Calculated properties

## Ag$_6$HfY (Pmm2, No. 25)
r2SCAN meta-GGA results
absorptive part of the interband relative permittivity at 0.5 eV: 79
absorptive part of the interband relative permittivity at 0.75 eV: 47
absorptive part of the interband relative permittivity at 1 eV: 29
absorptive part of the interband relative permittivity at 1.25 eV: 19
absorptive part of the interband relative permittivity at 1.5 eV: 15
absorptive part of the interband relative permittivity at 2 eV: 15

## BaRh12Si6 (R-3m)
r2SCAN meta-GGA results
absorptive part of the interband relative permittivity at 3 eV: 12
absorptive part of the interband relative permittivity at 5 eV: 6.7

## VCsSe$_3$ (C222$_1$, No. 20)
r²SCAN+rVV10 results
absorptive part of the interband relative permittivity at 3 eV: 6.2
absorptive part of the interband relative permittivity at 5 eV: 4.2

## BaSr2Pt9 (R-3m)
r2SCAN meta-GGA results
absorptive part of the interband relative permittivity at 0.5 eV: 58
absorptive part of the interband relative permittivity at 0.75 eV: 44
absorptive part of the interband relative permittivity at 1 eV: 39
absorptive part of the interband relative permittivity at 1.25 eV: 36
absorptive part of the interband relative permittivity at 1.5 eV: 34
absorptive part of the interband relative permittivity at 2 eV: 25

## Al$_3$Au$_6$Sr (P1, No. 1)
r2SCAN meta-GGA results
absorptive part of the interband relative permittivity at 0.5 eV: 124
absorptive part of the interband relative permittivity at 0.75 eV: 72
absorptive part of the interband relative permittivity at 1 eV: 54
absorptive part of the interband relative permittivity at 1.25 eV: 37
absorptive part of the interband relative permittivity at 1.5 eV: 27
absorptive part of the interband relative permittivity at 2 eV: 18

## CuLaAs$_2$ (P4/nmm, No. 129)
r2SCAN meta-GGA results
absorptive part of the interband relative permittivity at 0.5 eV: 30
absorptive part of the interband relative permittivity at 0.75 eV: 12
absorptive part of the interband relative permittivity at 1 eV: 9.0
absorptive part of the interband relative permittivity at 1.25 eV: 8.4
absorptive part of the interband relative permittivity at 1.5 eV: 7.4
absorptive part of the interband relative permittivity at 2 eV: 9.9

## AlRh$_2$Mg$_4$Si (P$\bar{6}$m2, No. 187)
r2SCAN meta-GGA results
absorptive part of the interband relative permittivity at 0.5 eV: 13
absorptive part of the interband relative permittivity at 0.75 eV: 19
absorptive part of the interband relative permittivity at 1 eV: 15
absorptive part of the interband relative permittivity at 1.25 eV: 16
absorptive part of the interband relative permittivity at 1.5 eV: 14
absorptive part of the interband relative permittivity at 2 eV: 15

## Al$_2$Mg$_7$Ca$_3$ (R$\bar{3}$m, No. 166)
r2SCAN meta-GGA results
absorptive part of the interband relative permittivity at 3 eV: 5.9
absorptive part of the interband relative permittivity at 5 eV: 2.6

## AlRh$_4$Fe$_3$ (Pmmm, No. 47)
r2SCAN meta-GGA results
absorptive part of the interband relative permittivity at 3 eV: 23
absorptive part of the interband relative permittivity at 5 eV: 6.5

## Ba2LaPt4Sn3 (P-4m2)
r2SCAN meta-GGA results
absorptive part of the interband relative permittivity at 0.5 eV: 55
absorptive part of the interband relative permittivity at 0.75 eV: 35
absorptive part of the interband relative permittivity at 1 eV: 20
absorptive part of the interband relative permittivity at 1.25 eV: 20
absorptive part of the interband relative permittivity at 1.5 eV: 26
absorptive part of the interband relative permittivity at 2 eV: 10

## Sn$_6$V$_6$Er (P6/mmm, No. 191)
r2SCAN meta-GGA results
absorptive part of the interband relative permittivity at 0.5 eV: 76
absorptive part of the interband relative permittivity at 0.75 eV: 43
absorptive part of the interband relative permittivity at 1 eV: 40
absorptive part of the interband relative permittivity at 1.25 eV: 29
absorptive part of the interband relative permittivity at 1.5 eV: 22
absorptive part of the interband relative permittivity at 2 eV: 16

## YMg4In2 (P42/mnm)
r2SCAN meta-GGA results
absorptive part of the interband relative permittivity at 3 eV: 15
absorptive part of the interband relative permittivity at 5 eV: 3.5

## Pt$_2$MgLi$_2$Si$_2$ (R$\bar{3}$m, No. 166)
r2SCAN meta-GGA results
absorptive part of the interband relative permittivity at 3 eV: 7.3
absorptive part of the interband relative permittivity at 5 eV: 7.7

## GaAuCa (Pnma, No. 62)
r2SCAN meta-GGA results
absorptive part of the interband relative permittivity at 3 eV: 8.7
absorptive part of the interband relative permittivity at 5 eV: 6.0

## C14 Mg$_2$Sr (P6$_3$/mmc, No. 194)
r2SCAN meta-GGA results
absorptive part of the interband relative permittivity at 0.5 eV: 80
absorptive part of the interband relative permittivity at 0.75 eV: 58
absorptive part of the interband relative permittivity at 1 eV: 45
absorptive part of the interband relative permittivity at 1.25 eV: 24
absorptive part of the interband relative permittivity at 1.5 eV: 14
absorptive part of the interband relative permittivity at 2 eV: 5.5

## Au$_2$Er (I4/mmm, No. 139)
r2SCAN meta-GGA results
absorptive part of the interband relative permittivity at 3 eV: 11
absorptive part of the interband relative permittivity at 5 eV: 8.5